First-principles data

Within r2SCAN+SOC, TaRe3S4Te4 (space group R3m) (remark: doubtful: it includes the strain energy of another functional's geometry) is found to have a formation energy from the elements of -0.5 eV per atom.
Within SevenNet-0 (machine-learned potential), LuHgSn (space group F-43m) is found to have a formation energy from the elements of -0.4 eV per atom.
Ta2NbCN2 (space group Cm) (Cm-ordered, unlike-pair fraction 67%) was studied in r2SCAN (remark: doubtful: it includes the strain energy of another functional's geometry), where its formation energy from the elements equals -1.0 eV per atom.
Within LAK, Cd3O2Se (space group P-3m1) is found to have a formation energy from the elements of -1.0 eV per atom.
Within PBEsol, Ga3SbBi2 (space group P3m1) is found to have a formation energy from the elements of 0.0 eV per atom.
Within r2SCAN, TiNbGe2Si2 (space group C2) (remark: doubtful: it includes the strain energy of another functional's geometry) is found to have a formation energy from the elements of -0.4 eV per atom.
Cd3Hg5S8 (space group P3m1) was studied in PBE, where its formation energy from the elements equals -0.6 eV per atom.
CsRbGe2Br6 (space group P4/mmm) was studied in PBE+D3(BJ) (remark: doubtful: it includes the strain energy of another functional's geometry), where its formation energy from the elements equals -1.3 eV per atom.